Simulation summary

| crystal | symmetry | method | remark | formation energy from the elements [eV/atom] | experiment |
|---|---|---|---|---|---|
| Cd3HgSTe3 | Pmm2 | PBE | doubtful: it includes the strain energy of another functional's geometry | -0.39 | - |
| BaSr$_{2}$MgSi$_{2}$O$_{8}$ | P$\bar{3}$m1, #164 | PBE | - | -2.98 | - |
| hafnium silicide HfSi | Cmcm, #63 | PBE | - | -0.44 | HfSi (Pnma): formation enthalpy -142 kJ/mol (298 K) |
| Zn4SSe2Te | Ama2 | PBE | - | -0.64 | - |
| Ta4WZr2C7 | Cm | r2SCAN+rVV10 | doubtful: it includes the strain energy of another functional's geometry | -0.73 | - |
| V$_{3}$TiS$_{4}$Se$_{4}$ | P$\bar{6}$m2, #187 | PBE | doubtful: it includes the strain energy of another functional's geometry | -0.89 | - |
| vanadium rhenium osmium oxide V$_{2}$ReOsO$_{8}$ | P2$_{1}$/m, #11 | PBE+U | - | -2.08 | - |
| SrZrPd4Si4 | P4mm | MACE-MPA-0 (machine-learned potential) | - | -0.72 | - |
| GeTiO$_{4}$ | F$\bar{4}$3m, #216 | AM05 | - | -2.30 | - |
| Sr-Ni-In compound SrNi$_{5}$In | Pnma, #62 | PBE | - | -0.08 | - |
| ordered Na$_{0.5}$Li$_{0.5}$MnS$_{2}$ | Pm, #6 | MACE-MPA-0 (machine-learned potential) | - | -0.68 | - |
| La2BiAlO6 | P-6m2 | MACE-MPA-0 (machine-learned potential) | - | -2.84 | - |
| MnFeC2O6 | R-3 | r2SCAN+rVV10 | doubtful: it includes the strain energy of another functional's geometry | -1.62 | - |
| HfSSe | P3m1, #156 | optB88-vdW | - | -1.66 | - |
| iron vanadium aluminum oxide FeVAlO$_{4}$ | Imma, #74 | PBE+U | - | -2.59 | - |
| Mg-Zr-Bi compound MgZrBi$_{2}$ | R$\bar{3}$m, #166 | LDA | - | -0.20 | - |